DFT results

| Crystal | Symmetry | System | Method | Remark | Defect formation energy [eV] |
|---|---|---|---|---|---|
| ordered AlAs₀.₂₅Sb₀.₇₅ | #121 | neutral vacancy on the Sb sublattice (site 2 of 3), 32-atom cell, from the pure elements | r2SCAN+SOC | doubtful: it includes the strain energy of another functional's geometry | 3.9 |
| Al₆BP₇ | #160 | neutral vacancy on the P sublattice (site 4 of 7), 56-atom cell, from the pure elements | DFT-LDA | doubtful: it includes the strain energy of another functional's geometry | 4.0 |
| HfMoSi | #62 | neutral C interstitial defect, 24-atom cell, from the pure elements | r²SCAN | - | 1.4 |
| CoTa | #194 | neutral Ta antisite on the Co site, 36-atom cell, Co-rich | MACE-MPA-0 (machine-learned potential) | - | 1.4 |
| Cu₄K₂Se₉Y₄ | #12 | neutral Se interstitial, 38-atom cell, from the pure elements | optB86b-vdW | doubtful: it includes the strain energy of another functional's geometry | 0.5 |
| Al₇As₄GaSb₄ | #160 | neutral vacancy on the Sb sublattice (site 2 of 4), 48-atom cell, from the pure elements | DFT-LDA | doubtful: it includes the strain energy of another functional's geometry | 3.3 |
| Pb₃S₄Sr | #65 | neutral vacancy on the Sr sublattice, 32-atom cell, from the pure elements | SOGGA | doubtful: it includes the strain energy of another functional's geometry | 6.1 |
| Al₃Co₂Cu₄Pt | #156 | neutral vacancy on the Co sublattice (11-fold site), 30-atom cell, from the pure elements | MACE-MPA-0 (machine-learned potential) | - | -0.1 |